compound & symmetry & system & functional & remark & result \\
\hline
OH-terminated amorphous InGaZnO$_4$ (6.9 OH nm⁻²) & - & surface Zn atom (bonded to 4 O, and to O of the adsorbate; 2.5 Å below the adsorbate-free surface's top heavy atom) beside reacted CO2 (turned into CHO3 (with OH from the slab, on In and Zn)), adsorbed at an areal density of 0.86/nm² & r2SCAN on r2SCAN+rVV10 geometries & one small patch, and a learned potential made the glass; the surface is metastable, as it has a lower form; other products may be lower & net Bader charge of the zinc atom in the ground state 1.34 e; Bader charge on Zn in the core-hole state, including the charge of the hole 1.94 e \\
wurtzite ZnO & P63mc & interstitial N, charge +3, atom: Zn with 4 O at 1.84 to 2.16 Å and 1 Zn at 2.75 Å, 2.6 Å from the defect & r2SCAN & metastable, as the same atoms form a lower defect & net Bader charge on Zn in the ground state 1.24 e; defect-induced change in the Bader charge on zinc -0.03 e \\